[PBE0-D3(BJ)] the gas-phase reaction CrO2H2 → CrO2H + H: Cr-H distance to the leaving ligand in the reactant = 1.570 Å, total Wiberg-Mayer bond order to the leaving ligand = 0.76, relaxed force constant of the bond that breaks = 225 N/m, Bader charge on the leaving ligand in the reactant = -0.26 e, electronic dissociation energy to unrelaxed fragments = 219 kJ/mol